orthorhombic Cr2CuRuNi2Ga2 in C222, #21 | DFT-PBEsol (remark: not the ground state) | K0 185 GPa
AgCuIn2S2Te2 in C2 | r²SCAN+D4 | atomic volume 26.8 Å3/atom